Calculated properties

With RPBE, we obtain for an isolated Mn adatom on W(211) (remark: the same calculation in r2SCAN+rVV10 missed its lab check on barriers) an activation energy for adatom hopping along the easiest direction of 0.393 eV, a second-lowest directional hopping barrier for surface diffusion of 1.253 eV and an activation energy for adatom exchange with a surface atom of 1.981 eV.
With G0W0@r²SCAN + r²SCAN+rVV10 relaxation energies, we obtain for interstitial N in rhombohedral Bi2Te3 in R-3m (remark: a lower state may be missing; spin-orbit coupling matters here, and is left out; not converged with the cell's size; not checked against measurements) an ε(-1/0) − E_v of 0.01 eV.
With DFT-LDA, we obtain for an antiparallel bilayer of CdI2-type PbBr2 sliding from AbC AcB to AbC BaC stacking (atomic planes listed from the bottom, A/B/C for anions and a/b/c for cations) (remark: the same calculation in r2SCAN+rVV10 missed its lab check) a domain wall width w_shear (FK model) of 1.99 nm.
Calculations on a Ga atom (bonded to 5 O at 1.88 to 2.07 Å) in amorphous In-Ga mixed oxide with a molar In-to-Ga ratio of 1:1 (pristine structure from quench run 8) with LAK on r²SCAN geometries (remark: such values missed their lab check; a learned potential made the glass) yield a ⁷¹Ga NMR quadrupolar coupling parameter C_Q of -21.6 MHz.
With LC-ωPBE-D3(BJ)/SMD//B3LYP-D4 with no outer waters, we obtain for the aqueous conversion of [La(C6H4O2)(OH)(H2O)4] (distorted pentagonal bipyramidal, singlet, ligand bound by 2 phenolic O) to [La(C6H4O2)(OH)(H2O)3] (trigonal prismatic, singlet, ligand bound by 2 phenolic O) (balanced by liquid water; ligand, in any protonation state: catecholate) (remark: not checked against measurements) a ΔG⦵ at 25 °C of -12.5 kJ/mol.
Calculations on an O atom (bonded to 1 Ga and 3 Zn; 3.70 Å from the defect) at interstitial H (charge +1; as a hydroxyl; nearest metals Zn at 2.4 Å, Zn at 2.5 Å, Zn at 2.5 Å, Zn at 2.6 Å and Zn at 2.8 Å) in amorphous Ga-Zn mixed oxide with a molar Ga-to-Zn ratio of 1:5 with r²SCAN (remark: such values missed their lab check; a learned potential made the glass; includes a lasting rearrangement of the glass) yield a ¹⁷O QCC (C_Q) of 2.50 MHz and an EFG tensor asymmetry of 0.85.
Calculations on the Ni_i defect in tetragonal Ti2CN in No. 141 (alloy with an ordered atomic arrangement) with optB86b-vdW on r²SCAN geometries (remark: not checked against measurements) yield a heat of solution of Ni from bulk nickel of 5.23 eV.
With r²SCAN, we obtain for InGaZnO4 (R3m) with V on 11.1% of the Zn sites (1.4×10²¹ cm⁻³) (crystal with Ga and Zn in separate layers, periodic array of neutral dopants, at the undoped r2SCAN lattice, no spin-orbit coupling) (remark: the same calculation in HSE06 missed its lab check) an optical bandgap increase with E_F raised rigidly in the undoped host bands to give the same electron count of 1.350 eV, an optical effective mass of the undoped host in the rigid-band approximation at the same electron concentration of 0.467 m₀ and an unscreened plasmon energy of the undoped host at matched electron density in the rigid-band approximation (RBA) of 2.01 eV.